Rh5Ga4Sn (space group P4/mmm) | r²SCAN | Im ε_inter at ħω = 0.5 eV: 60 | Im ε_inter at ħω = 0.75 eV: 38 | Im ε_inter at ħω = 1 eV: 27 | Im ε_inter at ħω = 1.25 eV: 25 | Im ε_inter at ħω = 1.5 eV: 19 | Im ε_inter at ħω = 2 eV: 15
Ca3Mg7Au4 (space group C2/m) | r²SCAN | Im ε_inter at ħω = 3 eV: 4.2 | Im ε_inter at ħω = 5 eV: 3.8
BaAuAs2 (space group Cmcm) | r²SCAN+rVV10 | Im ε_inter at ħω = 0.5 eV: 34 | Im ε_inter at ħω = 0.75 eV: 17 | Im ε_inter at ħω = 1 eV: 12 | Im ε_inter at ħω = 1.25 eV: 9.1 | Im ε_inter at ħω = 1.5 eV: 7.8 | Im ε_inter at ħω = 2 eV: 7.2
Mg4NiPt2 (space group R-3m) | r²SCAN | Im ε_inter at ħω = 0.5 eV: 74 | Im ε_inter at ħω = 0.75 eV: 69 | Im ε_inter at ħω = 1 eV: 38 | Im ε_inter at ħω = 1.25 eV: 28 | Im ε_inter at ħω = 1.5 eV: 25 | Im ε_inter at ħω = 2 eV: 12
Sc2HfIr3Ge3 (space group Amm2) | r²SCAN | Im ε_inter at ħω = 0.5 eV: 23 | Im ε_inter at ħω = 0.75 eV: 20 | Im ε_inter at ħω = 1 eV: 17 | Im ε_inter at ħω = 1.25 eV: 16 | Im ε_inter at ħω = 1.5 eV: 15 | Im ε_inter at ħω = 2 eV: 18
MnCo2 (space group Fd-3m) | r²SCAN | Im ε_inter at ħω = 3 eV: 17 | Im ε_inter at ħω = 5 eV: 6.2
CaIrPtGa2 (space group P4/nmm) | r²SCAN | Im ε_inter at ħω = 0.5 eV: 61 | Im ε_inter at ħω = 0.75 eV: 46 | Im ε_inter at ħω = 1 eV: 25 | Im ε_inter at ħω = 1.25 eV: 25 | Im ε_inter at ħω = 1.5 eV: 25 | Im ε_inter at ħω = 2 eV: 21
phosphorus (space group Pmna) | r²SCAN+rVV10 | Im ε_inter at ħω = 3 eV: 5.9 | Im ε_inter at ħω = 5 eV: 17
NbW8 (space group I4/mmm) | r²SCAN | Im ε_inter at ħω = 0.5 eV: 28 | Im ε_inter at ħω = 0.75 eV: 27 | Im ε_inter at ħω = 1 eV: 26 | Im ε_inter at ħω = 1.25 eV: 28 | Im ε_inter at ħω = 1.5 eV: 28 | Im ε_inter at ħω = 2 eV: 25
NdNiIn4 (space group Cmcm) | r²SCAN | Im ε_inter at ħω = 0.5 eV: 72 | Im ε_inter at ħω = 0.75 eV: 48 | Im ε_inter at ħω = 1 eV: 42 | Im ε_inter at ħω = 1.25 eV: 35 | Im ε_inter at ħω = 1.5 eV: 30 | Im ε_inter at ħω = 2 eV: 27
La2Pd3Si5 (space group Ibam) | r²SCAN | Im ε_inter at ħω = 0.5 eV: 68 | Im ε_inter at ħω = 0.75 eV: 48 | Im ε_inter at ħω = 1 eV: 32 | Im ε_inter at ħω = 1.25 eV: 21 | Im ε_inter at ħω = 1.5 eV: 20 | Im ε_inter at ħω = 2 eV: 18
Zr2Ru5ZnB2 (space group P4/mbm) | r²SCAN | Im ε_inter at ħω = 3 eV: 21 | Im ε_inter at ħω = 5 eV: 12
Ag15In4Ga (space group P4/mmm) | r²SCAN | Im ε_inter at ħω = 3 eV: 5.9 | Im ε_inter at ħω = 5 eV: 3.6
Au4In2Ga (space group Cmcm) | r²SCAN | Im ε_inter at ħω = 0.5 eV: 121 | Im ε_inter at ħω = 0.75 eV: 74 | Im ε_inter at ħω = 1 eV: 55 | Im ε_inter at ħω = 1.25 eV: 36 | Im ε_inter at ħω = 1.5 eV: 28 | Im ε_inter at ħω = 2 eV: 17
Ba2Cu2AsP (space group P-6m2) | r²SCAN | Im ε_inter at ħω = 0.5 eV: 0.88 | Im ε_inter at ħω = 0.75 eV: 0.06 | Im ε_inter at ħω = 1 eV: 0.83 | Im ε_inter at ħω = 1.25 eV: 2.2 | Im ε_inter at ħω = 1.5 eV: 3.5 | Im ε_inter at ħω = 2 eV: 13
HfZr5Ru6 (space group Immm) | r²SCAN | Im ε_inter at ħω = 0.5 eV: 23 | Im ε_inter at ħω = 0.75 eV: 40 | Im ε_inter at ħω = 1 eV: 27 | Im ε_inter at ħω = 1.25 eV: 24 | Im ε_inter at ħω = 1.5 eV: 24 | Im ε_inter at ħω = 2 eV: 23